Calculated properties

1. orthorhombic Y2NpN4 in Pbam: DFT (r2SCAN) bulk modulus 174 GPa
2. LaNiGa2 in Cmcm: DFT (r2SCAN) bulk modulus 87 GPa
3. strontium chlorapatite (Sr5(PO4)3Cl): DFT (r2SCAN) bulk modulus 76 GPa
4. hexagonal CoAl6Si2 in P-62m: DFT (r2SCAN) bulk modulus 104 GPa
5. monoclinic Y2CoNi in P21/m: DFT (r2SCAN) bulk modulus 71 GPa
6. tetragonal Zr2NiPdAu2In2 in P-4m2: DFT (r2SCAN) bulk modulus 145 GPa
7. cubic ZrCoPtIn in F-43m: DFT (r2SCAN) bulk modulus 161 GPa
8. C15 CaAl2: DFT (r2SCAN) bulk modulus 61 GPa; vs observed: bulk modulus 47 GPa
9. rhombohedral AgSn2Sb in R-3m: r2SCAN+rVV10 bulk modulus 61 GPa
10. orthorhombic KBeP in Pnma: DFT (r2SCAN) bulk modulus 30 GPa
11. monoclinic Pt5P2 in C2/c: DFT (r2SCAN) bulk modulus 216 GPa
12. NaLa5S8 in I-4: DFT (r2SCAN) bulk modulus 67 GPa
13. hexagonal Zr6GaP2 in P-62m: DFT (r2SCAN) bulk modulus 134 GPa
14. orthorhombic Ca3VN3 in Cmcm: DFT (r2SCAN) bulk modulus 94 GPa
15. tetragonal Nb5PdPt4 in P4/mmm: DFT (r2SCAN) bulk modulus 239 GPa
16. rhombohedral Zr2PS2 in R-3m: r2SCAN+rVV10 bulk modulus 52 GPa